- reaction Ni(Me-amd)* → Ni* + Me-amd* on Ni(111), Me-amd: N,N'-dimethylacetamidinate: r²SCAN+rVV10//rev-vdW-DF2 (remark: the same calculation in rev-vdW-DF2 missed its lab check) activation barrier relative to the adsorbed reactant 0.51 eV